Calculated properties

Sc2SiSe (P4/mmm, no. 123) by MS2 → density of states within about 0.2 eV of the Fermi energy 0.223 states/eV per atom, mean Fermi velocity ⟨vF⟩ 4.846 10⁵ m/s
Lu4SnC2Sb (P-6m2, no. 187) by GGA-PBEsol → a-axis length 3.495 Å, lattice constant c 14.93 Å, mass per unit volume 10.14 g/cm³, average distance from each atom to its closest neighbor 2.583 Å
VRuCo2 intermetallic (P4/mmm, no. 123) by GGA-PBEsol → density of states within about 0.2 eV of the Fermi energy 0.994 states/eV per atom, mean Fermi velocity ⟨vF⟩ 3.265 10⁵ m/s, modulus of rigidity (Hill average) 152.9 GPa, VRH Young's modulus 389.3 GPa, elastic modulus C11 404.2 GPa, elastic modulus C12 242.7 GPa
Ca2MgIn3Zn6 intermetallic (I4mm, no. 107) by PET-OMAD-S (machine-learned potential) (remark: doubtful: the cell and its end members may not have kept one structure) → alloy formation enthalpy from the P4/mmm parent compounds CaMg2Zn3 and CaIn2Zn3 -1.582 meV/atom
BaMg4Ga2Si (P4/mmm) by SCAN+rVV10 → enthalpy of formation -0.30 eV/atom
NaAgCdSiO4 (I-4, no. 82) by GGA-PBEsol → elastic modulus C13 71.50 GPa, elastic modulus C33 119.9 GPa, elastic modulus C44 13.19 GPa, Poisson's ratio from the Hill-averaged bulk and shear moduli 0.400, longitudinal acoustic velocity (polycrystalline average) 4.857 km s⁻¹, polycrystalline shear wave velocity 1.987 km s⁻¹
InAlGa2P3As (Pm, no. 6) by AM05 → V/N 22.5 Å^3/atom
Hf4Mn intermetallic (I4/m, no. 87), lattice parameters set to Ta4Mn values by PET-OMat-S (machine-learned potential) (remark: without LO-TO splitting) → maximum zone-center phonon frequency (no LO-TO splitting) 226 cm-1
rutile vanadium dioxide by WC → density of states within about 0.2 eV of the Fermi energy 0.507 states/eV per atom, spin polarization near EF 91.48 %, largest atomic spin magnetic moment 0.812 μ_B
Ca2LaTaO6 (calcium lanthanum tantalum oxide) (R-3, no. 148) by GGA-PBEsol → theoretical minimum direct band gap 4.055 eV
CdNiSnSe4 (cadmium nickel tin selenide) (I-4, no. 82), lattice parameters set to CdZnSnSe4 values by PBEsol+DMFT → theoretical energy band gap 0.00 eV
CdGa4Sb4Te (R3m) by r²SCAN+D3(BJ)-ATM → V/N 29.6 Å^3/atom
Na2ThCl6 (sodium thorium chloride) (P-31m, no. 162) by r²SCAN+D3(BJ)-ATM → mh* (harmonic average over directions) 1.768 mₑ, Γ-point frequency of the computational cell's topmost phonon branch 291.1 cm-1
boron nitride (F-43m, no. 216) by HSE06+BSE → n_BSE(589 nm) 2.139; vs measured: refractive index 2.117 (cubic (zincblende), at 589 nm, 300 K)
ZnGaAlSe3Te (P1) by evGW@r²SCAN → theoretical energy band gap 3.19 eV
MgZnSiO4 (Imma, no. 74) by r2SCAN meta-GGA → V/N 9.6 Å^3/atom